First-principles data

HSE06 gives the (100) surface of YCu4Zn2 (I4/mmm) (6.4 Å film) a near-Fermi-level density of states (DOS, window half-width ≈ 0.2 eV) of 0.322 states/eV per atom.
MS1 predicts that the (110) surface plane of Mg2RhAu (Fm-3m) (6.7 Å film) has a near-Fermi-level density of states (DOS, window half-width ≈ 0.2 eV) of 0.438 states/eV per atom.
HSEsol gives the (100) surface plane of CaRuBN (P4/nmm) (3.6 Å film) a near-Fermi-level density of states (DOS, window half-width ≈ 0.2 eV) of 0.522 states/eV per atom.
OFR2 predicts that BaAgSi (Immm) has a near-Fermi-level density of states (DOS, window half-width ≈ 0.2 eV) of 0.638 states/eV per atom.
PBEsol predicts that the (100) surface plane of CuSn2 (Pnma) (10.7 Å film) has a near-Fermi-level density of states (DOS, window half-width ≈ 0.2 eV) of 0.428 states/eV per atom.
HSE06 predicts that the (110) surface plane of HfZr4Zn5 (P4/mmm) (4.6 Å film) has a near-Fermi-level density of states (DOS, window half-width ≈ 0.2 eV) of 0.529 states/eV per atom.
r2SCAN+rVV10 gives the (010) surface of Zr3Co2Ga4 (C2/m) (8.1 Å film) a near-Fermi-level density of states (DOS, window half-width ≈ 0.2 eV) of 0.686 states/eV per atom.
PBEsol predicts that the (10-10) surface plane of HfMn2 (P63/mmc) (8.4 Å film) has a near-Fermi-level density of states (DOS, window half-width ≈ 0.2 eV) of 1.265 states/eV per atom, a spin polarization near EF of 10.76 % and a highest spin moment of any atom of 2.996 μB.